{"formula": "Sr6Yb2As2Te5", "sg": "R-3m", "xc": "r2SCAN+rVV10", "density ρ [g/cm3]": 5.32, "E_hull (compound itself excluded from the hull) [meV per atom]": 24, "cohesive energy [eV per atom]": 4.13}
{"formula": "rhombohedral ordered Sr₀.₂₅Ca₀.₇₅HfO₃", "sg": "R3c", "xc": "r2SCAN", "density ρ [g/cm3]": 7.01, "E_hull (compound itself excluded from the hull) [meV per atom]": 24, "cohesive energy [eV per atom]": 7.01}
{"formula": "KSc4Zr4Nb2C9F2", "sg": "R-3m", "xc": "r2SCAN", "density ρ [g/cm3]": 5.33, "E_hull (compound itself excluded from the hull) [meV per atom]": 46, "cohesive energy [eV per atom]": 6.80, "density of states at the Fermi energy [per eV per atom]": 0.11}
{"formula": "tetragonal Y₂ThGeON₄", "sg": "I4/mcm", "xc": "r2SCAN", "density ρ [g/cm3]": 7.96, "E_hull (compound itself excluded from the hull) [meV per atom]": 7, "cohesive energy [eV per atom]": 6.29}
{"formula": "tetragonal LiZrPd", "sg": "P4/nmm", "xc": "BEEF-vdW", "density ρ [g/cm3]": 6.34, "density of states at the Fermi energy [per eV per atom]": 0.46}
{"formula": "RaBe2As2", "sg": "P-3m1", "xc": "r2SCAN", "density ρ [g/cm3]": 6.05, "E_hull (compound itself excluded from the hull) [meV per atom]": 152, "cohesive energy [eV per atom]": 3.52}
{"formula": "Ga12O17", "sg": "C2/m", "xc": "r2SCAN", "density ρ [g/cm3]": 5.54, "E_hull (compound itself excluded from the hull) [meV per atom]": 39, "cohesive energy [eV per atom]": 4.84}
{"formula": "Pt5Hg2Al", "sg": "P4/mmm", "xc": "r2SCAN", "density ρ [g/cm3]": 17.95, "E_hull (compound itself excluded from the hull) [meV per atom]": 86, "cohesive energy [eV per atom]": 4.45, "density of states at the Fermi energy [per eV per atom]": 0.58}
{"formula": "monoclinic SrSi₇N₁₀", "sg": "Pc", "xc": "r2SCAN", "density ρ [g/cm3]": 3.32, "E_hull (compound itself excluded from the hull) [meV per atom]": 16, "cohesive energy [eV per atom]": 5.89}
{"formula": "tetragonal WSiO₅", "sg": "P4/n", "xc": "r2SCAN+U", "density ρ [g/cm3]": 5.79, "E_hull (compound itself excluded from the hull) [meV per atom]": 23}
{"formula": "tetragonal NaCo₄Al₂As₂", "sg": "P4/mmm", "xc": "r2SCAN", "density ρ [g/cm3]": 6.22, "E_hull (compound itself excluded from the hull) [meV per atom]": 98, "cohesive energy [eV per atom]": 3.97, "density of states at the Fermi energy [per eV per atom]": 0.20}
{"formula": "rhombohedral Ti₁₄SnV₈CH₃Se₄₂", "sg": "R3", "xc": "r2SCAN+rVV10", "density ρ [g/cm3]": 4.77, "E_hull (compound itself excluded from the hull) [meV per atom]": 57, "cohesive energy [eV per atom]": 4.54, "density of states at the Fermi energy [per eV per atom]": 0.37}
{"formula": "orthorhombic Ti₁₂Al₇Si₁₇", "sg": "Amm2", "xc": "PBEsol", "density ρ [g/cm3]": 3.98, "E_hull (compound itself excluded from the hull) [meV per atom]": 12, "density of states at the Fermi energy [per eV per atom]": 0.39}
{"formula": "monoclinic AgAlF₆", "sg": "C2/m", "xc": "r2SCAN+rVV10", "density ρ [g/cm3]": 3.41, "E_hull (compound itself excluded from the hull) [meV per atom]": 104, "cohesive energy [eV per atom]": 3.97}
{"formula": "tetragonal Ru₃Al₂Te", "sg": "P4/nmm", "xc": "r2SCAN", "density ρ [g/cm3]": 7.62, "E_hull (compound itself excluded from the hull) [meV per atom]": 190, "cohesive energy [eV per atom]": 5.11, "density of states at the Fermi energy [per eV per atom]": 0.87}
{"formula": "orthorhombic BaTiSe₃", "sg": "Pnma", "xc": "r2SCAN+rVV10", "density ρ [g/cm3]": 5.49, "E_hull (compound itself excluded from the hull) [meV per atom]": 24, "cohesive energy [eV per atom]": 4.78}
{"formula": "orthorhombic Rh₃Ta₄O₁₂", "sg": "Immm", "xc": "r2SCAN", "density ρ [g/cm3]": 9.21, "E_hull (compound itself excluded from the hull) [meV per atom]": 253, "cohesive energy [eV per atom]": 6.52}
{"formula": "green phase BaY₂CuO₅", "xc": "r2SCAN", "density ρ [g/cm3]": 6.19, "E_hull (compound itself excluded from the hull) [meV per atom]": -7, "cohesive energy [eV per atom]": 6.14, "expt.": "density = 6.22 g/cm³ (single crystal, X-ray density, single-crystal X-ray diffraction)"}
{"formula": "orthorhombic ThTe₂", "sg": "Pnma", "xc": "r2SCAN+rVV10", "density ρ [g/cm3]": 8.52, "E_hull (compound itself excluded from the hull) [meV per atom]": -43, "cohesive energy [eV per atom]": 5.17}
{"formula": "orthorhombic Y₂AlSi₂", "sg": "Immm", "xc": "r2SCAN", "density ρ [g/cm3]": 4.26, "E_hull (compound itself excluded from the hull) [meV per atom]": -7, "cohesive energy [eV per atom]": 5.01, "density of states at the Fermi energy [per eV per atom]": 0.47}
{"formula": "PdIn14Ge6S28", "sg": "P-1", "xc": "r2SCANh", "density ρ [g/cm3]": 4.51, "E_hull (compound itself excluded from the hull) [meV per atom]": 112}
{"formula": "NaPt2Cu3", "sg": "Cmmm", "xc": "r2SCAN", "density ρ [g/cm3]": 10.63, "cohesive energy [eV per atom]": 4.16, "density of states at the Fermi energy [per eV per atom]": 0.446}
{"formula": "rhombohedral BaBi₂Ru₈O₂₄", "sg": "R3̄", "xc": "r2SCAN+rVV10", "density ρ [g/cm3]": 6.30, "E_hull (compound itself excluded from the hull) [meV per atom]": 33, "cohesive energy [eV per atom]": 4.96}
{"formula": "orthorhombic Ca₅Si₄B₃₀", "sg": "Amm2", "xc": "r2SCAN", "density ρ [g/cm3]": 2.38, "E_hull (compound itself excluded from the hull) [meV per atom]": 53, "cohesive energy [eV per atom]": 5.88, "density of states at the Fermi energy [per eV per atom]": 0.08}
{"formula": "tetragonal Ca₂GeN₂", "sg": "P4₂/mbc", "xc": "r2SCAN", "density ρ [g/cm3]": 3.85, "E_hull (compound itself excluded from the hull) [meV per atom]": -40, "cohesive energy [eV per atom]": 4.49, "density of states at the Fermi energy [per eV per atom]": 0.06}
{"formula": "tetragonal ordered TiRu₂Sn₀.₅Ge₀.₅", "sg": "I4₁/amd", "xc": "r2SCAN+rVV10", "density ρ [g/cm3]": 9.96, "E_hull (compound itself excluded from the hull) [meV per atom]": 12, "cohesive energy [eV per atom]": 6.23}
{"formula": "orthorhombic Hf₃RhB₅", "sg": "Cmcm", "xc": "r2SCAN", "density ρ [g/cm3]": 11.63, "cohesive energy [eV per atom]": 7.15, "density of states at the Fermi energy [per eV per atom]": 0.22}
{"formula": "orthorhombic Y₂O₂Te", "sg": "Amm2", "xc": "r2SCAN", "density ρ [g/cm3]": 5.49, "E_hull (compound itself excluded from the hull) [meV per atom]": 28, "cohesive energy [eV per atom]": 6.47}
{"formula": "tetragonal Ca₃MgTe₄", "sg": "I4/mmm", "xc": "r2SCAN+rVV10", "density ρ [g/cm3]": 4.44, "cohesive energy [eV per atom]": 3.97}
{"formula": "hexagonal NiRh₃", "sg": "P6₃/mmc", "xc": "r2SCAN", "density ρ [g/cm3]": 11.57, "E_hull (compound itself excluded from the hull) [meV per atom]": 25, "cohesive energy [eV per atom]": 5.22, "density of states at the Fermi energy [per eV per atom]": 0.95}
{"formula": "TaNbC", "sg": "Pnma", "xc": "r2SCAN", "density ρ [g/cm3]": 11.35, "E_hull (compound itself excluded from the hull) [meV per atom]": 27, "cohesive energy [eV per atom]": 7.96}
{"formula": "211 MAX phase Ti₂AlC", "xc": "r2SCAN", "density ρ [g/cm3]": 4.04, "E_hull (compound itself excluded from the hull) [meV per atom]": -13, "cohesive energy [eV per atom]": 5.94, "density of states at the Fermi energy [per eV per atom]": 0.31, "expt.": "density = 4.1 g/cm³ (211 MAX phase)"}